Task: estimate the hybrid DFT (HSE06) result for the (001) surface of VNbO4 (space group I41/a) (10.1 Å film).
Answer: calculated band gap 2.19 eV

Task: estimate the hybrid DFT (HSE06) result for a neutral Ag monovacancy (V_Ag) in Ag₂Cu₃ intermetallic (space group P4₂/m, #84) (calculated in a cell of 30 atoms).
Answer: density of states within about 0.4 eV of the Fermi level 0.237 states/eV per atom